We ran DFT-r2SCAN on orthorhombic Cu4Sm3Ge4 (No. 71) and found that its intraband plasma energy at the r2SCAN level is 3.15 eV, its ρ(300 K) for 8 nm × 8 nm wire from r2SCAN is 33.6 μΩ cm, its phonon contribution to the resistivity at 77 K (Ziman formula, r2SCAN meta-GGA) is 4.19 μΩ cm, its τ_Drude (300 K, r2SCAN) is 20.5 fs, its phonon-limited (1/ρ)(dρ/dT) at T = 300 K from r2SCAN is 0.355 % per K and its resistivity anisotropy ρ_max/ρ_min is 2.36.
When AlTi2N MAX phase is calculated with DFT-r2SCAN, the ρ is 4.35 g cm⁻³, the formation energy ΔEcp relative to the most competing phases is -41 meV/atom, the crystal binding energy relative to isolated atoms is 5.73 eV per atom and the density of states at the Fermi energy is 0.46 per eV per atom. In the lab, AlTi2N (P63/mmc) shows a density of 4.31 g/cm³ (hexagonal H phase, 298 K, calculated from lattice parameters).
When the (310) surface of Ag3Bi4O12 (Im-3) is calculated with r2SCAN+rVV10, the γ_surf is 0.97 J/m2.
We ran G₀W₀@r2SCAN on triclinic OsCa4N4 (No. 2) and found that its hot-electron lifetime at 2 eV (G0W0) is 3.5 fs, its single-shot GW inelastic MFP of excited electrons at 2 eV is 0.6 nm, its single-shot GW inelastic MFP of excited electrons at 5 eV is 0.3 nm, its quasihole lifetime at 2 eV from one-shot GW is 5.9 fs and its G0W0 hole inelastic mean free path at 2 eV is 0.5 nm.
We ran r2SCAN+rVV10 on a (10-1)-oriented monoclinic Mn3AgCl8 surface (No. 12) and found that its γ_surf is 0.23 J/m2.
When tetragonal PZT 25/75 (Pb4ZrTi3O12) (No. 107) is calculated with G₀W₀@r2SCAN, the G0W0 onset of fast impact ionisation for electrons is 8.21 eV, the theoretical G₀W₀ QP energy gap taken as input to the ionization rates is 3.83 eV, the fast impact ionisation onset E_onset for holes (G₀W₀) is 6.7 eV and the hot-electron lifetime 15 eV above the conduction band edge (G0W0) is 0.77 fs.
We ran r2SCAN, with PBEsol+U's ε∞ on tetragonal MnCd3Te4 (No. 121) and found that its static dielectric constant ε0 is 11.3.
We ran r2SCAN+rVV10 on monoclinic Ca4SbBr5 (No. 12) and found that its net spin moment is 0.00 μB/atom.
We ran phonons alone in PBEsol, at 300 K on α2-trititanium aluminide and found that its electron mean free path at 300 K is 6.2 nm.
We ran DFT-r2SCAN on a (150)-oriented orthorhombic Ti2HfC surface (No. 65) and found that its γ_surf is 2.11 J/m2.
We ran DFT-r2SCAN on orthorhombic GaTi4C2 (No. 63) and found that its intraband plasma energy at the r2SCAN level is 3.39 eV, its ρ(300 K) for 8 nm × 8 nm wire from r2SCAN is 26.5 μΩ cm, its phonon contribution to the resistivity at 77 K (Ziman formula, r2SCAN meta-GGA) is 2.45 μΩ cm, its τ_Drude (300 K, r2SCAN) is 13.4 fs, its phonon-limited (1/ρ)(dρ/dT) at T = 300 K from r2SCAN is 0.443 % per K and its resistivity ratio of the least conductive to the most conductive direction at the r2SCAN level is 2.36.
We ran DFT-HSE06 on orthorhombic BiLa3O7 (No. 63) and found that its net spin moment is 0.00 μB/atom.
When a (001)-oriented orthorhombic Cd2SrO3 surface (No. 63) is calculated with DFT-r2SCAN, the IP is 4.59 eV.
When hexagonal InHgMg (No. 189) is calculated with r2SCAN, with independent particles, the film extinction coefficient at 365 nm is 3.72 and the 365 nm refractive index (RI) of the film is 0.76.
When magnesium aluminium oxide spinel is calculated with DFT-HSE06, the theoretical band gap Eg is 7.18 eV.
We ran DFT-r2SCAN on a (113)-oriented monoclinic Ga3CuMg3 surface (No. 12) and found that its work function φ is 4.07 eV.